formula  case  method  quadrupole coupling eQVzz/h of ²⁷Al [MHz]  net spin on the atom (in its Voronoi cell) [electrons]
wurtzite AlN  Cr$_\text{Al}$ defect, charge +2, spin 1/2, about Cs symmetry, nucleus: Al with 4 N at 1.87 to 1.98 Å, 3.12 Å from the atom with the most spin  r2SCAN on HSE06 geometries  8.89  0.001